Within r2SCAN+SOC, Li3YAs2 in P-3m1 is found to have a formation energy of -1.17 eV/atom.